DFT results

* PdTlY in P31m, #157, In_{Tl} center, site fraction 1/9: HSE substitution energy -0.48 eV
* TlSnBr3 in Cmcm, S substituting for Br (4-fold site), 1 in 18: PET-OMAD-S (machine-learned potential) substitution energy 1.18 eV
* orthorhombic perovskite CaO3V, Sc_{Ca} center, site fraction 1/8: HSE (remark: doubtful: it includes the strain energy of another functional's geometry) substitution energy -6.45 eV
* NiAs-type AlAs in P63/mmc, Cd substituting for Al, 1 in 24: r²SCAN+rVV10 substitution energy 1.19 eV
* Cd5Se3Te2 in Cm, #8, P_{Te} center (site 1 of 2), site fraction 1/6: r²SCAN+D4 substitution energy 1.55 eV
* tin disulfide (SnS2) in C2/m, #12, P_{S} center, site fraction 1/24: PET-OMat-S+D3(BJ) (machine-learned potential) substitution energy 1.89 eV
* AlIn3N8Sc4 in Pmm2, #25, P_{N} center (site 3 of 6), site fraction 1/16: r²SCAN substitution energy 3.25 eV
* Cu2SnTe3 in Cm, #8, Au_{Cu} center, site fraction 1/10: HSE (remark: doubtful: it includes the strain energy of another functional's geometry) substitution energy 0.38 eV
* ScAuAl in P-62c, Pd substituting for Au (next to 6 Al and 3 Sc), 1 in 12: GGA-PBEsol substitution energy -0.52 eV
* Al8As3PSb4 in Pm, #6, Zn_{Al} center (site 7 of 8), site fraction 1/16: GGA-PBEsol (remark: doubtful) substitution energy 0.47 eV
* tungsten monoboride (WB) in C2/c, #15, F_{B} center, site fraction 1/14: r²SCAN substitution energy 1.70 eV
* Ba2MgBiO6 in Fm-3m, Cd substituting for Mg, 1 in 4: GGA-PBEsol (remark: doubtful: two programs disagree under PBEsol) substitution energy 3.91 eV
* Mg2SSe4Zn3 in R3m, #160, Cd_{Mg} center (site 2 of 2), site fraction 1/8: r²SCAN+rVV10 substitution energy 1.51 eV
* Al2AsInN2 in Cm, #8, C_{N} center (site 1 of 4), site fraction 1/12: PET-OMAD-S (machine-learned potential) substitution energy 2.35 eV
* CaF6Mn in P312, #149, La_{Ca} center, site fraction 1/6: GGA-PBEsol substitution energy -1.26 eV
* MgNi2 in Fd-3m, Mn substituting for Ni, 1 in 16: GGA-PBEsol substitution energy 0.51 eV
* Au3Hf2Pd in P4mm, #99, Zr_{Hf} center (next to 9 Au and 1 Pd), site fraction 1/8: MACE-MPA-0 (machine-learned potential) substitution energy 0.00 eV
* B2Ir2LaN in I4/mmm, #139, Pb_{Ir} center, site fraction 1/10: BEEF-vdW substitution energy 4.59 eV
* NbIn in I4/mmm, Ga substituting for In, 1 in 12: r²SCAN+SOC (remark: doubtful: it includes the strain energy of another functional's geometry) substitution energy -0.10 eV
* φ-AgIn2 in I4/mcm, #140, Ni_{Ag} center, site fraction 1/8: PET-OMat-S (machine-learned potential) substitution energy 0.01 eV
* BiLaNi in P6_3/mmc, #194, Sb_{Bi} center, site fraction 1/12: rMS-RPBEl (remark: doubtful: it includes the strain energy of another functional's geometry) substitution energy -0.75 eV
* Ti3Ir2Sn3 in P-62m, Hf substituting for Ti, 1 in 9: r²SCAN-L (remark: doubtful: it includes the strain energy of another functional's geometry) substitution energy -0.08 eV
* Al2AuZr2 in P4/mbm, #127, Pt_{Au} center, site fraction 1/8: AM05 (remark: doubtful: it includes the strain energy of another functional's geometry) substitution energy -0.92 eV
* C2Ge3Si11 in P1, #1, P_{C} center (next to 4 Si), site fraction 1/4: BEEF-vdW (remark: doubtful: it includes the strain energy of another functional's geometry) substitution energy -1.37 eV